Simulation summary

an S vacancy near the interface between amorphous Al2O3 and monolayer MoS2, Al2O3 on top (1.5 Å into the monolayer MoS2 from interface 2, at a site bonded to 3 Mo, Fermi level at the VBM of monolayer MoS2, against orthorhombic S8) was studied in HISS (remark: one site in one model; a nearby site is lower; a lower state of another sort isn't counted; a broken-symmetry spin state; not checked against measurements), where its defect formation energy E_f for q = -1 equals 4.36 eV.
Within LAK, La1 Rh3 [R-3m] (at the r2SCAN equilibrium geometry) is found to have a G/A (ballistic) across (0001) of 0.530 ×10¹⁵ S/m², a G/A (ballistic) across (10-10) of 0.633 ×10¹⁵ S/m², a G/A (ballistic) across (11-20) of 0.650 ×10¹⁵ S/m² and a G/A (ballistic) across (10-11) of 0.629 ×10¹⁵ S/m².
Fe on Al's site in alpha-Al2O3 [R-3c] (charge +2, spin 3/2, about C3 symmetry, nucleus: Al with 6 O at 1.82 to 2.03 Å, 2.68 Å from the atom with the most spin) was studied in r2SCAN on HSE06 geometries (remark: the isotropic part lacks core polarization), where its a_iso(²⁷Al) equals 1.63 MHz and its ²⁷Al anisotropic hyperfine constant b (A∥ = a + 2b) equals 1.03 MHz.
Within HSE06, a V_O center in B1 MgO (charge +1, spin 1/2, about Oh symmetry, nucleus: O with 6 Mg at 2.09 to 2.11 Å, 4.65 Å from the atom with the most spin, mean of 12 alike) is found to have an a_iso(¹⁷O) of -1.09 MHz, a ¹⁷O anisotropic hfi parameter (A∥ − a)/2 of -0.12 MHz, an electric quadrupole interaction constant eQV_zz/h of O-17 of -0.06 MHz and an atomic spin population (Voronoi partitioning) of 0.001 electrons.
the gas-phase dissociation Te(iPr)Cl⁺ → TeCl⁺ + iPr was studied in ωB97M-V//ωB97X-D3(BJ) (remark: not checked against measurements), where its energy of dissociation at 0 K equals 2.88 eV.
the gas-phase reaction AlEt2Cl + H2O → AlEtCl(OH) + C2H6 was studied in transition-state theory on ωB97M-V//PBE0-D3(BJ) (remark: not checked against measurements; the reactants first form a complex; the barrier from the reactants' complex may be much higher), where its log10 k_eff (s⁻¹) per molecule at 100 Pa co-reactant pressure and 200 °C equals 3.4, its log10 k_eff (s⁻¹) per molecule at 100 Pa co-reactant pressure and 300 °C equals 3.2 and its log10 k_eff (s⁻¹) per molecule at 100 Pa co-reactant pressure and 400 °C equals 3.1.
an isolated copper adatom at a B step on Cu(111) was studied in transition-state theory on r2SCAN+rVV10 (remark: this method missed its lab check on barriers), where its Γ_hop per path for step descent at 25 °C equals 1100 s⁻¹, its Γ_hop per path for step descent at 100 °C equals 80000 s⁻¹, its Γ_hop per path for step descent at 250 °C equals 1.1e+07 s⁻¹ and its Γ_hop per path for step descent at 400 °C equals 1.6e+08 s⁻¹.
a vacant oxygen site near the boundary between amorphous SiO2 and the (-201) face of β-phase Ga2O3 (site in the amorphous SiO2 film, 1.4 Å off interface 1, CN = 2 (Si)) was studied in r2SCAN (remark: one site in one model; not converged with the cell's size; the same calculation in HSE06 missed its lab check), where its (+2/0) CTL referenced to the VBM of β-Ga2O3 equals 2.38 eV.
A Cl atom (in ClF; bonded to F, and to O of the surface) of reacted ClF3 (split into ClF (on O) and 2 × F (on Hf)) on pristine monoclinic HfO2(-111) (coverage = 0.76/nm2) was studied in r2SCAN+rVV10 (remark: other products may be lower), where its r(Cl-F) equals 1.67 Å, its d(Cl–O_surf) equals 1.51 Å and its height above the topmost non-hydrogen atom of the adsorbate-free surface equals 2.0 Å.
The C_Si-V_Si complex in α-quartz SiO2 [P3_221] (charge 0, atom: O with 2 O at 1.42 to 1.49 Å, part of the defect) was studied in r2SCAN ΔSCF (remark: such values missed their lab check), where its O 1s XPS chemical shift relative to the defect-free host equals 2.66 eV, its initial-state O 1s binding-energy shift with respect to the pristine crystal equals 3.52 eV and its final-state term of the O 1s CLS (referenced to the defect-free bulk) equals -0.86 eV.
Within RPBE//rev-vdW-DF2, dissociation of adsorbed CH3OH into adsorbed CH3O and an adsorbed H atom on Ni-terminated δ-Ni2Si(100) (axes b < a < c) (remark: not checked against measurements) is found to have a reaction energy with each species adsorbed separately of -0.08 eV.
the gas-phase dissociative electron attachment e⁻ + Ge(OH)(Me-amd) → Ge(Me-amd) + OH⁻ (Me-amd: N,N'-dimethylacetamidinato) was studied in B2GP-PLYP-D3(BJ)//ωB97X-D3(BJ) (remark: not checked against measurements), where its thermodynamic threshold energy at 0 K equals 2.39 eV.
The reaction Hf(hfac)* + F* + Hhfac(g) → Hf(hfac)2* + HF(g) at a top Hf atom (originally bonded to already come out onto the surface, 6.3 Å from its site, and has 6 F) on fluorinated monoclinic HfO2(-111) surface at a F coverage of 18.3 nm⁻² (rebuilt surface, 1.31 nm² simulation cell) was studied in RPBE//r2SCAN+rVV10 (remark: not checked against measurements; crowded by its periodic images; the surface has many rebuilt forms, and lower ones may exist; the surface is metastable, as it has a lower form), where its reaction energy of the ligand uptake step equals -0.13 eV.
Within ωB97M-V//ωB97X-D3(BJ), the gas-phase dissociation AsCl2(NHMe)⁻ → AsCl(NHMe) + Cl⁻ (remark: not checked against measurements) is found to have an energy of dissociation at 0 K of 1.17 eV.
the reaction Ru(CH3NC(CH3)NCH2)(Me-amd)(CO)2* → Ru(Me-amd)(CO)2* + CH3NC(CH3)NCH2* on Ru(0001) (Me-amd: N,N'-dimethylacetamidinate) was studied in harmonic transition-state theory on RPBE//rev-vdW-DF2 (remark: the barrier may be far too high, as the path may not begin at the reactant's lowest pose; no saddle, as the path falls straight to the products), where its log10 of the forward rate constant in s⁻¹ at 200 °C equals 8.5, its log10 of the forward rate constant in s⁻¹ at 300 °C equals 9.2, its log10 of the forward rate constant in s⁻¹ at 400 °C equals 9.8 and its log10 of the reverse rate constant in s⁻¹ at 300 °C, per site at unit coverages equals 1.8.
Within PBEsol ΔSCF on r2SCAN+rVV10 geometries, a surface Mo atom (bonded to H, O and 10 Mo; 1.1 Å below the adsorbate-free surface's top heavy atom) beside intact adsorbed SiH3(NiPr2) on Mo(110), with half a layer of O in threefold hollows (2×1) (coverage 0.89 per nm²) (remark: its lab check passed, but had no case like this; at best metastable, as a reacted form is lower) is found to have an EB(Mo 3d5/2) (EF = 0, calibrated to one experimental line) of 227.99 eV and a ΔBE(Mo 3d5/2) vs. the substrate peak of 0.09 eV.